1. CdMg2S2Se (Cm): PET-OMAD-S (machine-learned potential) Voigt–Reuss–Hill shear modulus 15.95 GPa, E<sub>Hill</sub> 43.50 GPa, Hill-averaged Poisson ratio 0.364, speed of sound (longitudinal, polycrystalline) 4.644 km/s, isotropic aggregate V<sub>S</sub> 2.150 km/s, Debye temperature (elastic) 248.6 K
2. yttrium scandate (Pnma, No. 62), Re<sub>Sc</sub> center, on 1 of 8 sublattice sites: r2SCAN+rVV10 total magnetic moment per cell 2 Bohr magnetons, maximum spin magnetic moment on a single atom 1.190 Bohr magnetons
3. In<sub>2</sub>GaAl<sub>3</sub>P<sub>6</sub> (Pm, No. 6), V<sub>P</sub><sup>0</sup> center (next to 3 Al and 1 Ga), vs. pure elements, 24 atoms/cell: HSE06 (remark: doubtful: it includes the strain energy of another functional's geometry) defect formation energy 4.36 eV
4. ordered CoSeBr<sub>0.25</sub>Cl<sub>0.75</sub> (P1, No. 1): r2SCAN+rVV10 Voigt–Reuss–Hill shear modulus 21.93 GPa, E<sub>Hill</sub> 55.32 GPa, ΔH<sub>mix</sub> relative to CoSeBr (C2/m) and CoSeCl (C2/m) 1.866 meV/atom, Hill-averaged Poisson ratio 0.262
5. MgPt5As (P4/mmm): WC average DOS within approximately ±0.4 eV of the Fermi level 0.441 states/eV per atom
6. HfTe (P4/nmm, No. 129), nanosheet, 2L: r2SCAN+D3(BJ) average DOS within approximately ±0.2 eV of the Fermi level 0.629 states/eV per atom
7. LaPdIn<sub>4</sub> (Cmcm, No. 63), (1 1 0) facet, 8.8 Å slab: HISS computed E<sub>g</sub> 0.00 eV
8. Sc5C (R-3m), (11-20) surface, 9.8 Å film: r2SCAN+D3(BJ) average DOS within approximately ±0.2 eV of the Fermi level 1.228 states/eV per atom
9. V<sub>4</sub>AuC<sub>2</sub>S (P-6m2, No. 187), Va<sub>S</sub><sup>0</sup> center, vs. pure elements, 32 atoms/cell: vdW-DF-cx (remark: doubtful: it includes the strain energy of another functional's geometry) defect formation energy 2.78 eV
10. NbCoTe2 (P3m1): r2SCAN+D3(BJ) m<sub>h</sub>* (harmonic average over directions) 1.966 m_0
11. ordered K<sub>1.5</sub>Rb<sub>0.5</sub>GeI<sub>4</sub> (Amm2, No. 38): r²SCAN atomic volume 44.0 A^3/atom
12. Cu6InO8Cl (Fm-3m), neutral In interstitial, 32-atom cell, from the pure elements: r²SCAN defect formation energy 0.10 eV
13. PuRu<sub>2</sub>Si<sub>2</sub> (I4/mmm, No. 139): r²SCAN net magnetic moment μ 1.08 μB per atom
14. ordered Mg<sub>0.5</sub>Cd<sub>0.5</sub>Se<sub>0.25</sub>Te<sub>0.75</sub> (Amm2, No. 38): HSE06 m<sub>h</sub>* (harmonic average over directions) 0.356 m_0, ΔH<sub>mix</sub> relative to Cd<sub>4</sub>SeTe<sub>3</sub> (Amm2) and Mg<sub>4</sub>SeTe<sub>3</sub> (Amm2) 2.132 meV/atom
15. Sc<sub>2</sub>Mn<sub>3</sub>Fe (P6<sub>3</sub>/mmc, No. 194), Sc<sub>Fe</sub><sup>0</sup> center, supercell of 36 atoms: r²SCAN average DOS within approximately ±0.4 eV of the Fermi level 0.966 states/eV per atom, spin polarization around the Fermi energy -9.17 %, total magnetic moment per cell 18.13 Bohr magnetons, maximum spin magnetic moment on a single atom 2.348 Bohr magnetons
16. AgBiSF2 (Cmcm), (100) surface, 7.6 Å film: SevenNet-l3i5 (machine-learned potential) (remark: doubtful: the cells may differ in a second way, such as a distortion that only some of them made, so their differences needn't come from the stated change) E<sub>surf</sub> 0.22 J/m^2
17. ordered Mg<sub>0.25</sub>Hg<sub>0.75</sub>Se<sub>0.5</sub>Te<sub>0.5</sub> (Cmm2, No. 35), Hg<sub>i</sub><sup>0</sup> center, vs. pure elements, 32 atoms/cell: AM05 (remark: doubtful) defect formation energy 1.25 eV
18. TiNbGe (I4/mmm), Sn substituting for Nb, 1 in 10: r²SCAN average DOS within approximately ±0.4 eV of the Fermi level 0.543 states/eV per atom
19. Pt<sub>2</sub>CuAl (Pmmm, No. 47), V<sub>Al</sub><sup>0</sup> center, supercell of 32 atoms: r2SCAN+SOC average DOS within approximately ±0.4 eV of the Fermi level 0.311 states/eV per atom
20. ordered LaPt<sub>2</sub>Ga<sub>1.5</sub>Al<sub>0.5</sub> (P-4m2, No. 115), Pt<sub>La</sub><sup>0</sup> center, supercell of 30 atoms: r2SCAN+rVV10 average DOS within approximately ±0.4 eV of the Fermi level 0.560 states/eV per atom
21. C15 TaCr<sub>2</sub>, Fe<sub>Ta</sub> center, on 1 of 8 sublattice sites: r2SCAN+rVV10 average DOS within approximately ±0.4 eV of the Fermi level 0.802 states/eV per atom, spin polarization around the Fermi energy -0.06 %, total magnetic moment per cell 5.259 Bohr magnetons, maximum spin magnetic moment on a single atom 3.205 Bohr magnetons
22. InGaSn2 (P4/mmm), Cd substituting for Ga, 1 in 8: r²SCAN (remark: doubtful: the cells may differ in a second way, such as a distortion that only some of them made, so their differences needn't come from the stated change) mean dopant-site bond length (CN = 12) 3.228 Å, relative change in volume per atom 0.517 %
23. Mn<sub>3</sub>Co (Fm-3m, No. 225): HSE06 net magnetic moment μ 3.28 μB per atom
24. Y<sub>5</sub>NiPb<sub>3</sub> (P6<sub>3</sub>/mcm, No. 193), V<sub>Pb</sub><sup>0</sup> center, vs. pure elements, 36 atoms/cell: HSE06 (remark: doubtful: it includes the strain energy of another functional's geometry) defect formation energy 3.02 eV